First-principles data

Compound & Symmetry & System & Method & Remark & Result \\
\hline
Sn4S5Se3 & Pm, No. 6 & - & vdW-DF-C09 & doubtful & electron band mass 0.37 m₀ \\
Rh5Au & P4/mmm, No. 123 & on the lattice of Pt5Au & optB88-vdW & - & theoretical band-gap energy 0.0 eV \\
KNaCd2As2 & P4mm, No. 99 & - & r²SCAN & - & atomic volume 26 Å³ per atom \\
InGa2BAsP3 & Cm, No. 8 & - & GFN1-xTB (tight binding) & - & maximum zone-centre vibrational frequency of the computational cell 575.3 cm⁻¹; ΔE_mix vs. Cm InGa2BAs4 and Cm InGa2BP4 -3.834 meV per atom \\